Calculated properties

## the gas-phase dissociation SiHMe → SiMe + H
PBE0-D3(BJ)//ωB97X-D3(BJ) results
remark: not checked against measurements
BDE(0 K): 3.06 eV

## the gas-phase dissociation SiMe3Br → SiMe3 + Br
ωB97M-V//ωB97X-D3(BJ) results
remark: not checked against measurements
BDE(0 K): 4.35 eV

## gas-phase dissociation Ti(vinyl)(OMe)3 → Ti(OMe)3 + C2H3
PBE0-D3(BJ)//ωB97X-D3(BJ) results
remark: not checked against measurements
BDE(0 K): 2.68 eV

## reaction Sc(OH)<sub>3</sub>(g) → Sc(OH)<sub>2</sub>(g) + OH(g)
B2GP-PLYP-D3(BJ)//ωB97X-D3(BJ) results
remark: not checked against measurements
BDE(0 K): 5.45 eV

## dissociation of ScCl<sub>2</sub>I into ScClI and Cl in the gas phase
ωB97M-V//ωB97X-D3(BJ) results
remark: not checked against measurements; unsure, as CCSD(T) disagrees
BDE(0 K): 4.98 eV

## gas-phase dissociation ZrCpF → ZrCp + F
r²SCAN-D4//ωB97X-D3(BJ) results
remark: not checked against measurements; a ground state's spin is unsure
BDE(0 K): 6.86 eV

## the gas-phase dissociation SnMeI2 → SnI2 + CH3
PBE0-D3(BJ)//ωB97X-D3(BJ) results
remark: not checked against measurements
BDE(0 K): 1.12 eV

## reaction Ru(O<sub>2</sub>CH)<sub>3</sub>(g) → Ru(O<sub>2</sub>CH)<sub>2</sub>(g) + O<sub>2</sub>CH(g)
ωB97M-V//ωB97X-D3(BJ) results
remark: not checked against measurements
BDE(0 K): 3.32 eV

## the gas-phase dissociation SiF2Cl → SiFCl + F
PBE0-D3(BJ)//ωB97X-D3(BJ) results
remark: not checked against measurements
BDE(0 K): 4.59 eV

## dissociation of an isolated Li(allyl) molecule into atomic lithium and an allyl radical
r²SCAN-D4//ωB97X-D3(BJ) results
remark: not checked against measurements
BDE(0 K): 1.97 eV

## dissociation of O<sub>2</sub>CH into HCO and O in the gas phase, parent molecule: the neutral radical of the formato ligand
PBE0-D3(BJ)//ωB97X-D3(BJ) results
remark: not checked against measurements
BDE(0 K): 4.40 eV

## dissociation of ZrCl<sub>2</sub>(OH)<sub>2</sub> into ZrCl(OH)<sub>2</sub> and Cl in the gas phase
PBE0-D3(BJ)//ωB97X-D3(BJ) results
remark: not checked against measurements
BDE(0 K): 5.01 eV

## dissociation of CF<sub>2</sub>Cl<sub>2</sub> into CFCl<sub>2</sub> and F in the gas phase
r²SCAN-D4//ωB97X-D3(BJ) results
remark: not checked against measurements
BDE(0 K): 4.75 eV

## the gas-phase dissociation PHF2 → PHF + F
ωB97M-V//ωB97X-D3(BJ) results
remark: not checked against measurements
BDE(0 K): 5.24 eV

## reaction HCOOH(g) → HCO(g) + OH(g), parent molecule: formic acid
PBE0-D3(BJ)//ωB97X-D3(BJ) results
remark: not checked against measurements
BDE(0 K): 4.63 eV

## reaction Ru(C<sub>6</sub>H<sub>6</sub>)<sub>2</sub>(g) → Ru(C<sub>6</sub>H<sub>6</sub>)(g) + C<sub>6</sub>H<sub>6</sub>(g)
r²SCAN-D4//ωB97X-D3(BJ) results
remark: not checked against measurements
BDE(0 K): 2.04 eV